[r²SCAN+rVV10] orthorhombic antiperovskite Ba3GeO: high-frequency edge of the phonon DOS = 306 cm⁻¹, phonon band centre = 117 cm⁻¹, Debye temp. (from avg. phonon frequency) = 224 K, largest phonon band gap = 22 cm⁻¹, phonon zero-point energy E_ZP = 21.7 meV per atom, heat capacity per unit mass at constant volume and 298 K = 0.240 J g⁻¹ K⁻¹
[r²SCAN] Mg2ZnWN4 in I-42m, tetragonal: high-frequency edge of the phonon DOS = 918 cm⁻¹, phonon band centre = 406 cm⁻¹, Debye temp. (from avg. phonon frequency) = 779 K, largest phonon band gap = 107 cm⁻¹, phonon zero-point energy E_ZP = 75.5 meV per atom, heat capacity per unit mass at constant volume and 298 K = 0.405 J g⁻¹ K⁻¹